DFT results

Formula	Symmetry	Functional	Formation energy per atom [eV per atom]	lab value
GdCuHg30Se8S24	Cm	r2SCAN+rVV10	-0.27	-
SrNb6O16	No. 38	r2SCAN+rVV10	-3.00	-
Rb2HgSe2	No. 139	r2SCAN+rVV10	-0.97	-
Mg15Hf16RuN32	P-4m2	r2SCANh	-1.66	-
TmMnFe5Sn6	Cmm2	r²SCAN	-0.10	-
Ti2V5W2Cd5	P4/mmm	r²SCAN	-0.01	-
Rb2Mg7Te8	No. 115	r2SCAN+rVV10	-1.05	-
Pb2OsO6	Fm-3m	r²SCAN	-0.99	-
YPt8Cu4	No. 139	r²SCAN	-0.37	-
CoVTe2	No. 164	r²SCAN	-0.31	-
Ga3SiCN3	No. 6	r²SCAN	-0.59	-
Fe13Ti7O30	No. 1	r2SCAN+U	-2.30	-
Zr2TiN4	No. 227	r²SCAN	-1.63	-
CsMgPO4	Pnma	HSE	-2.62	-
Pt4Zn3Al	No. 123	r²SCAN	-0.75	-
B35C2N35	No. 25	HSE06+D3	-1.26	-
Rb4Y2CdHfO8	P312	r2SCAN+rVV10	-2.69	-
AuAl	No. 129	r²SCAN	-0.38	AuAl (phase not stated): formation enthalpy = -18.5 kcal/mol (298 K)
orthorhombic CaTiO3	No. 62	r²SCAN	-3.45	formation enthalpy = -1661 kJ/mol (perovskite, 298.15 K)
CuAu-ordered AgInS2	-	r2SCAN+rVV10	-0.54	-
La3Sc2AsS6	No. 36	r2SCAN+rVV10	-2.22	-
CoGeO3	C2/c	r2SCAN+U	-1.67	-
InAsTe3	No. 11	r2SCAN+rVV10	-0.19	-
Zr3Si	P42/n	r²SCAN	-0.60	formation enthalpy = -52 kcal/mol, or -0.564 eV/atom (single crystal, 298.15 K)
Sc8ThSi2S9	No. 12	r²SCAN	-1.89	-
BaSn2Bi	No. 166	r2SCAN+rVV10	-0.56	-
Sr8AuSn7O24	No. 2	r2SCANh	-2.30	-
Dy4HgS2	Cmcm	r²SCAN	-1.53	-
Ca3MoO6	No. 14	r²SCAN	-2.93	-
MnIn17Ga18As35Se	No. 6	r2SCAN+rVV10	-0.39	-
Ca2WO5	No. 14	HSE	-2.74	-
Au9Ti24N16	No. 8	r²SCAN	-1.44	-